Computed values

According to HSE06, a C atom (bonded to 1 O at 1.42 Å and 2 C at 1.53 to 1.56 Å; 0.4 Å from the defect's centre; 0.8 Å into the 4H-SiC from the interface) at a Si vacancy (charge +1; spin moment 1 μB; 0.7 Å into the 4H-SiC from the interface) in a stack of SiO2-covered 4H-SiC(11-20) (remark: one small model of the interface; includes a wider rearrangement of the stack; atoms move off their sites) has an intrinsic-atomic-orbital (IAO) charge of C (ground state) of 0.17 e.